Simulation summary

- β-phase Si3N4 (10-10) surface functionalized with NH2 at 4.5 groups/nm² and NH at 4.5 groups/nm², etch step (*N)2Si(OH)2 + H2O(g) → (*N)Si(OH)3 + *NH (H2O breaking the Si-N back bond, with a neighbouring group of the surface as the proton's relay; once the site has reacted with 1 H2O), computational cell spanning 1.32 nm² in the surface plane: HSE06-D3(BJ)//r²SCAN+rVV10 with a ωB97M-V cluster correction (remark: not checked against measurements) E_ads of the reactant (negative if bound) -0.61 eV, reaction energy ΔE_r (product relative to isolated reactants) -0.25 eV
- pristine Mo(110), surface Mo atom (bonded to 10 Mo, and to Cl and W of the adsorbate; level with the adsorbate-free surface's top heavy atom; one of 2 alike) beside intact adsorbed WCl5, coverage 0.89 × 10¹⁴ cm⁻²: RPBE ΔSCF on r²SCAN+rVV10 geometries (remark: its lab check passed, but had no case like this; at best metastable, as a reacted form is lower) Mo 3d5/2 BE (vs. E_F, one-point calibration to experiment) 227.60 eV, Mo 3d5/2 relative binding energy (substrate line set to zero) -0.29 eV
- zirconium diboride (P6/mmm), F interstitial migration, highest-D direction, (001) in-plane: r²SCAN + harmonic transition-state theory (remark: not checked against measurements; most of the impurity would be trapped at vacancies, so a measured diffusivity would be lower) base-10 logarithm of the diffusivity D (m²/s) at 100 °C -24.0, base-10 logarithm of the diffusivity D (m²/s) at 400 °C -16.2, base-10 logarithm of the diffusivity D (m²/s) at 800 °C -12.5, diffusion activation energy Q (from the slope of the Arrhenius plot at 400 °C) 1.31 eV, log10 of the diffusion pre-exponential factor D_0 (m²/s) at 400 °C -6.3
- In-Ga-Zn oxide (amorphous, 1:3:2 metal atomic ratio), In atom (bonded to 5 O and 1 H; to 5 O without the defect; 1.97 Å from the defect) at interstitial H (charge -1; as H on metal; nearest metals Zn at 1.8 Å, In at 2.0 Å, Zn at 2.6 Å, Ga at 2.8 Å and Ga at 2.9 Å): LAK on r²SCAN geometries (remark: such values missed their lab check, which had only other elements; a learned potential made the glass; usually not the lowest form at this charge) ¹¹⁵In quadrupolar coupling constant C_Q 171 MHz
- bare bixbyite Y2O3(111), reaction Y* + SiBr4(g) → [1 Si in Y's place, with 1 Br adsorbed]* + YBr3(g) at a top Y atom (originally bonded to 5 O), 1.94 nm² cell: rev-vdW-DF2//r²SCAN+rVV10 (remark: not checked against measurements) conversion reaction energy -1.96 eV
- diamond cubic Si (Fd-3m), Sn on Si's site next to interstitial Cr, charge +1, spin 5/2, about C2v symmetry, nucleus: Si with 3 Si at 2.32 to 2.39 Å, 1 Cr at 2.51 Å and 1 Sn at 2.61 Å, 2.51 Å from the atom with the most spin, mean of 2 alike: DFT-HSE06 (remark: the isotropic part lacks core polarization) ²⁹Si Fermi contact term 7.62 MHz, silicon-29 dipolar hyperfine coupling constant (A∥ − A_iso)/2 0.79 MHz
- thulium-doped ZrO2 in the polar Pca2_1 phase, Tm on 12.5% of cation sites with compensating V_O on 3.12% of O sites, stress-free, one Zr28Tm4O62 SQS, homogeneous ferroelectric reversal along the tetragonal-mediated path: r²SCAN+rVV10 (remark: not checked against measurements; the reversed state isn't stable) barrier to reach the tetragonal phase 7.5 meV per formula unit
- Co (P63/mmc), step along [-12-10] on the (10-10) surface, unreconstructed, one layer high: r²SCAN+rVV10 on rescaled PBEsol geometries (remark: not checked against measurements; not resolved from the numerical error) step-step repulsion strength A (energy per length A/w² at step spacing w) -165 meV Å
- N-for-O substitution in amorphous In-Zn oxide with 1 In to every 5 Zn, O site, originally CN = 4 with r(Zn–O) = 2.08, 2.08 Å and r(In–O) = 2.20, 2.31 Å: DD-PBE0 (remark: a learned potential made the glass; not checked against measurements, and a related check on crystals missed; a single hole may be bound too weakly; one site in one model; includes a lasting rearrangement of the glass) effective U of the defect -0.48 eV
- wurtzite Al0.67Sc0.33N co-doped with Zn on 4.17% of cation sites and O on 4.17% of anion sites, zero external stress, single Al30Sc16Zn2N46O2 SQS cell, concerted ferroelectric switching via layered hexagonal geometry: DFT-PBEsol spontaneous polarization P_s (half the switched charge along c) 102.8 μC/cm2
- amorphous In-Ga-Zn oxide (In:Ga:Zn = 5:1:6), O atom (neighbours Zn at 2.01 Å (which has 4 O), In at 2.09 Å (4 O), In at 2.24 Å (5 O), In at 2.28 Å (6 O); 2.61 Å from the defect) at an O vacancy (charge 0; the missing O was bonded to 3 In and 1 Zn; nearest metals Zn at 1.6 Å, In at 2.1 Å, In at 2.3 Å, In at 2.8 Å and In at 2.9 Å), 1 eV broadening, energy scale calibrated to ZnO's measured peak: LAK with a full core hole on r²SCAN geometries (remark: not checked against measurements; a learned potential made the glass) absolute height of the 1st of 3 peaks in the oxygen K-edge absorption spectrum 1.11 Mb, X-ray absorption cross-section σ at the 2nd of 3 O K-edge peaks 0.45 Mb, σ_peak (O K-edge XAS, peak 3 of 3) 0.44 Mb
- diffusion of the pair of substitutional Ru and a vacancy on Al sites along the Σ5 (310)[001] symmetric tilt grain boundary in CsCl-type IrAl: DFT-PBEsol (remark: not checked against measurements; a path might leave an antisite behind; not relaxed in its magnetic state) ΔE_m ([1-30]) 4.79 eV, migration barrier along the easiest direction, referenced to bulk -2.80 eV, migration barrier in the easiest direction minus the bulk's, plus the segregation energy -3.67 eV